DFT results

At the RPBE//r2SCAN+rVV10 level, the removal of one surface atom as H2O(g) on amorphous HfO<sub>2</sub> with 2.5 HF nm⁻² adsorbed on the clean surface (lateral cell area of 1.20 nm²) (remark: not checked against measurements; a rebuilt layer, which a real surface needn't reach; an upper bound; one patch of a glass that a learned potential made) shows a removal energy (at the easiest site found, with any ligands taken from the surface) of 1.51 eV.

At the CCSD(T)//ωB97X-D3(BJ) level, electron-impact polar dissociation of AsH gas to H⁻ + As⁺ (remark: not checked against measurements; an atom's spin-orbit lowering may be too small) shows a thermochemical threshold energy at 0 K of 11.76 eV.